First-principles data

formula & space group & functional & result \\
\hline
Sc5Ge2Se2 & Cmce & DFT (r2SCAN) & largest local moment 0.34 Bohr magnetons; saturation magnetisation μ_0M_s 0.16 T; absolute value of the spin polarization at EF 24 %; energy by which FM order is favored over the best competing order 6 meV per magnetic atom \\
monoclinic Ca₄Rh₃ intermetallic & No. 15 & DFT (r2SCAN) & crystallographic density Dx 4.55 g cm⁻³; signed distance to the hull of all other phases (positive above) 20 meV atom⁻¹; cohesive energy 3.88 eV/atom; density of states at the Fermi energy 0.66 per eV per atom \\